compound  space group  case  method  remark  result
β-SiC  -  -2.4% uniaxial strain parallel to [001]  MACE-MPA-0 (machine-learned potential)  -  lowest optical phonon at the zone centre (negative if imaginary) 748.6 cm⁻¹
Pb2LaTaO6  Pmm2  -  HSE06  -  computed band gap 2.81 eV
TlAlPt4P3I3  P3m1  -3% uniaxial strain parallel to [0001]  PBEsol  -  volume 21.1 Å³/atom
ZrHf2CN2  C2/m  chemically ordered, C2/m  PBEsol  doubtful: it includes the strain energy of another functional's geometry  energy relative to the C2 order -0.594 meV/atom